Computed values

Crystal	Case	Functional	Remark	Result
freestanding (001)-oriented HfO2 thin film 6 cation layers thick, cut from the ferroelectric orthorhombic Pca2_1 phase	polar axis c, with 2 NH3 taken up on each face per 26 Å² cell, faces named by its polarization as cut	r²SCAN+rVV10	not checked against measurements; the film left that phase as it relaxed, and what it became depends on the search	d_avg(NH3–cation) for 1-coordinate NH3 at the positive polar surface 2.32 Å; average Bader charge q_B of NH3 attached to 1 cation on the positively polarised face 0.05 e; mean M–(μ_2-O) bond distance on the face with positive bound charge 2.03 Å; mean QTAIM charge of O with 2 nearest-neighbour cations at the polarisation's positive face -1.29 e; mean M–(μ_4-O) bond distance on the face with positive bound charge 2.19 Å; mean QTAIM charge of O with 4 nearest-neighbour cations at the polarisation's positive face -1.35 e
freestanding (100)-oriented antipolar Pbca ZrO2 thin film with a thickness of 6 cation layers	indexed on a 10.1 × 5.3 × 5.1 Å cell, with 2 NH3 taken up on each face per 27 Å² cell	r²SCAN+rVV10	not checked against measurements	mean NH3–cation bond distance for surface NH3 with 1 cation neighbour 2.37 Å; ⟨q_Bader⟩ of μ_1-NH3 at the surface 0.03 e; average metal–oxygen bond distance for surface O bonded to 2 cations 2.06 Å; average net atomic charge (Bader) of surface oxygen with 2 cation neighbors -1.30 e; average metal–oxygen bond distance for surface O bonded to 4 cations 2.22 Å; average net atomic charge (Bader) of surface oxygen with 4 cation neighbors -1.36 e
free-standing (-111) slab of monoclinic (P21/c) Hf0.5Zr0.5O2 with 5 cation layers	Hf and Zr in alternate planes, with 1 NH3 taken up on each face per 44 Å² cell	r²SCAN+rVV10	not checked against measurements	mean NH3–cation bond distance for surface NH3 with 1 cation neighbour 2.37 Å; ⟨q_Bader⟩ of μ_1-NH3 at the surface 0.07 e; average metal–oxygen bond distance for surface O bonded to 2 cations 2.01 Å; average net atomic charge (Bader) of surface oxygen with 2 cation neighbors -1.26 e; average metal–oxygen bond distance for surface O bonded to 3 cations 2.15 Å; average net atomic charge (Bader) of surface oxygen with 3 cation neighbors -1.33 e